DFT results

At the r2SCAN level, the (001) surface of Cu2MgGeTe4 (space group I-42m) (remark: may be polar) shows a surface energy of 0.77 J/m^2.

At the r2SCAN level, the (013) facet of orthorhombic HfTcV (space group Imma, no. 74) shows a vacuum work function of 3.86 eV.

According to rev-vdW-DF2, rhombohedral Ge<sub>5</sub>Te<sub>6</sub> (space group R-3m, no. 166) has an atomic volume of 27.4 A^3/atom.

At the r2SCAN level, the (001) facet of monoclinic N<sub>3</sub>SrW (space group P2<sub>1</sub>/c, no. 14) (remark: may be polar) shows a surface energy of 1.07 J/m^2.

According to r2SCAN+U, Mn2SbO2(AsO4) (space group Pnma) has an enthalpy of formation of -1.75 eV per atom.

According to r2SCAN+U, triclinic B<sub>4</sub>Ni<sub>3</sub>O<sub>10</sub>Zn (space group P1, no. 1) has an atomic volume of 9.4 A^3/atom.

According to RPA on RPBE's orbitals, for r2SCAN's lowest face, tetragonal MgMoSc (space group P4/nmm, no. 129) has a surface energy in the random phase approximation of 0.76 J/m^2.

According to a learned potential, Reuss's bound at 300 K, on a structure that the potential relaxed and DFT didn't, cubic SnTi<sub>3</sub> (space group Pm-3m, no. 221) has a Reuss bulk modulus at 300 K from a machine-learning interatomic potential of 112.2 GPa.

At the r2SCAN level, the (10-3) facet of monoclinic HfS<sub>3</sub>Tl<sub>2</sub> (space group P2<sub>1</sub>/m, no. 11) shows a surface energy of 0.13 J/m^2.

According to r2SCAN, trigonal N<sub>3</sub>Y<sub>2</sub>Zr (space group P-3m1, no. 164) has a density of 6.33 g cm⁻³, an energy relative to competing phases of 6 meV atom⁻¹ and a Fermi-level density of states of 0.18 per eV per atom.

At the HSE06 level, Gd3RuO7 (space group Cmcm) shows a theoretical E<sub>gap</sub> of 2.34 eV.

At the diffusion Monte Carlo on cohesion (with LDA's fixed nodes, against r2SCAN+rVV10) level, orthorhombic BaCaMgP<sub>2</sub> (space group Cmc2<sub>1</sub>, no. 36) shows a change in cohesive energy on going from DFT to diffusion QMC of -0.35 eV per atom.